When Ga₂Al₂SiGeO₁₀ in P1 is calculated with DFT-r2SCAN, the mixing energy relative to GaAlGeO₅ and GaAlSiO₅ in the Pc structure is 1.742 meV/atom.

We ran MACE-MPA-0 (machine-learned potential) on Ga₄Al₄SiGe₃O₂₀ in P1 and found that its mixing energy relative to GaAlGeO₅ and GaAlSiO₅ in the Pc structure is 0.614 meV/atom.